LaAgAsF, (100) film, about 8 Å thick (on the ordered crystal's own axes), with Cl for the outermost F by r2SCAN meta-GGA => ionization potential 4.16 eV
AcHO(10-10) slab in R-3m, 6.0 Å film by HISS => computed lowest direct band-gap energy E_dir 2.772 eV